Formula & Case & Theory & Remark & Isotope shift of the harmonic wavenumber (¹⁸O in place of ¹⁶O at the defect's O) [cm-1] & Isotope shift of the harmonic wavenumber (¹⁵N in place of ¹⁴N at the defect's N) [cm-1] \\
\hline
4H-SiC & substitutional nitrogen on the carbon site adjacent to substitutional oxygen on the carbon site, 4H polytype, charge -1, C1 symmetry, local vibrational mode: the 2nd highest of 2, in a phonon gap & r2SCAN & its lab check passed, but had no case like this & -4.8 & -0.8 \\